DFT results

When the Ni-Pd-Ag compound NiPd₄Ag (space group No. 123) is calculated with r2SCAN + spin-orbit coupling, the mL(Ni) with spins along the c direction is 0.064 μ_B and the orbital contribution to the Ni magnetic moment with spins oriented along the a axis is 0.066 μ_B.
We ran r2SCAN+U on NiV₂O₆ (nickel vanadium oxide) (space group No. 136) and found that its abs(CQ) for V is 3.86 MHz and its highest ν_NQR(V) is 0.811 MHz.
We ran r2SCAN+rVV10 on PuBr3-type NdBr₃ and found that its hole density-of-states effective mass is 1.5 m₀, its effective density of states in the valence band at 300 K is 4.8e+19 cm⁻³ and its energy spacing of the two uppermost valence bands is 0.22 eV.
We ran r2SCAN+rVV10 shifted to the HSE06 gap on YSe2 (space group Immm) and found that its na(589 nm) is 2.90, its index of refraction along b at a wavelength of 589 nm is 3.08 and its c-axis refractive index at 589 nm is 2.79.